Computed values

| Compound | Functional | Spin contribution to the Ta magnetic moment [μ_B] | Spin contribution to the V magnetic moment [μ_B] |
|---|---|---|---|
| C15 V2Ta | r²SCAN | 0.00 | 0.00 |